Calculated properties

TlAuCl2 [Pa-3, No. 205], non-spin-polarized; r2SCAN meta-GGA; D_calc: 6.35 g/cm³; cohesion energy: 2.79 eV per atom
CaAuAl [Pnma, No. 62]; r2SCAN meta-GGA; D_calc: 6.88 g/cm³; energy above the lowest-energy combination of other phases: -56 meV per atom; cohesion energy: 3.78 eV per atom; density of states at the Fermi level: 0.34 per eV per atom
ScMoO3(PO4) [R3]; r2SCAN+U; D_calc: 2.68 g/cm³; energy above the lowest-energy combination of other phases: 50 meV per atom
NaTiV2O6 [C2/m, No. 12]; r2SCAN+U; D_calc: 3.96 g/cm³; energy above the lowest-energy combination of other phases: 34 meV per atom